Within harmonic transition-state theory on optB88-vdW//rev-vdW-DF2, SiH3CH3* → CH3* + SiH3* on Br-precovered, Si-terminated TaSi2(10-12) (7.9 Br/nm²) (supercell area of 1.53 nm²) (remark: the same calculation in rev-vdW-DF2 missed its lab check on clean surfaces' barriers; the layer has a lower arrangement that the search missed; the surface itself rearranges; the layer rearranges into a higher form than its reference, and a lower one may exist; may include a further rebuilding of the surface) is found to have a log10 of the reaction probability per collision from the gas (300 °C, if the layer doesn't block it) of -36.8.
the reaction HCHO* → HCO* + H* on Ru(0001) precovered with 1.3 hfac per nm² (1.59 nm² cell, hfac: hexafluoroacetylacetonate) was studied in harmonic transition-state theory on optB88-vdW//rev-vdW-DF2 (remark: the same calculation in rev-vdW-DF2 missed its lab check on clean surfaces' barriers; any barrier to entering the layer is left out), where its log10 of the reaction probability per collision from the gas (300 °C, if the layer doesn't block it) equals 0.0.
the reaction N2H4* → NH2NH* + H* on Rh(111) precovered with 1.9 (MeCp) per nm² (1.57 nm² cell) was studied in harmonic transition-state theory on RPBE//rev-vdW-DF2 (remark: any barrier to entering the layer is left out), where its log10 of the reaction probability per collision from the gas (300 °C, if the layer doesn't block it) equals -9.8.
SiH3CH3* → CH3* + SiH3* on silicon-terminated tetragonal WSi2(112) with 18.5 preadsorbed W/nm² (supercell area of 1.24 nm²) was studied in harmonic transition-state theory on r2SCAN+rVV10//rev-vdW-DF2 (remark: the same calculation in rev-vdW-DF2 missed its lab check on clean surfaces' barriers; the layer is metastable; only an estimate, as no saddle converged; further bonds break past the saddle), where its log10 of the reaction probability per collision from the gas (300 °C) equals 0.0.
the reaction Al(CH3)2Cl* → Al(CH3)2* + Cl* on Al-terminated RuAl(100) precovered with 2.5 Me-amd per nm² (1.61 nm² cell, Me-amd: N,N'-dimethylacetamidinate) was studied in harmonic transition-state theory on optB88-vdW//rev-vdW-DF2 (remark: the same calculation in rev-vdW-DF2 missed its lab check on clean surfaces' barriers; the saddle has no imaginary mode on a rigid slab; the layer rearranges into a higher form than its reference, and a lower one may exist; any barrier to entering the layer is left out; may be too fast, as any rise to the separated fragments isn't counted), where its log10 of the reaction probability per collision from the gas (300 °C, if the layer doesn't block it) equals 0.0.
the decomposition of surface-bound SiH(CH3)3 to surface-bound Si(CH3)3 and H on Mo(110) with 5.3 coadsorbed I atoms per nm² (supercell area of 1.12 nm²) was studied in harmonic transition-state theory on optB88-vdW//rev-vdW-DF2 (remark: the same calculation in rev-vdW-DF2 missed its lab check on clean surfaces' barriers; any barrier to entering the layer is left out; may be too fast, as any rise to the separated fragments isn't counted), where its log10 of the reaction probability per collision from the gas (300 °C, if the layer doesn't block it) equals -7.9.
the reaction SiH3CH3* → SiH2CH3* + H* on Si-terminated MnP-type RhSi(011) (axes b < a < c) precovered with 4.4 PF3 per nm² (supercell area of 1.58 nm²) was studied in harmonic transition-state theory on r2SCAN+rVV10//rev-vdW-DF2 (remark: the same calculation in rev-vdW-DF2 missed its lab check on clean surfaces' barriers; any barrier to entering the layer is left out), where its log10 of the reaction probability per collision from the gas (300 °C, if the layer doesn't block it) equals -1.2.
the reaction SiH3N(CH3)2* → SiH2N(CH3)2* + H* on Si-terminated IrSi(011) (axes b < a < c) precovered with 7.6 Cl per nm² (supercell area of 1.57 nm²) was studied in harmonic transition-state theory on optB88-vdW//rev-vdW-DF2 (remark: the same calculation in rev-vdW-DF2 missed its lab check on clean surfaces' barriers; the layer rearranges into a higher form than its reference, and a lower one may exist; any barrier to entering the layer is left out; may be too fast, as any rise to the separated fragments isn't counted), where its log10 of the reaction probability per collision from the gas (300 °C, if the layer doesn't block it) equals -7.3.